formula, system, theory, remark, molecular adsorption energy (negative if bound) [eV]
clean TiN(100), "H2 adsorbed on a full inhibitor layer of (dimethylamino)dimethyl(octyl)silane (bound by SiMe2(nOct)(NMe2) → SiC12H28N* + ½ H2; 1.1 per nm²), 1.78 nm² periodic slab model", rev-vdW-DF2//r²SCAN+rVV10, r2SCAN+rVV10 missed its lab check on layers' densities and losses; the reference surface relaxed to a lower form, -0.02